Calculations on Cr1 N6 Nb1 Si4 (space group P-3m1) with HSEsol yield a net spin moment of 0.39 μB per atom.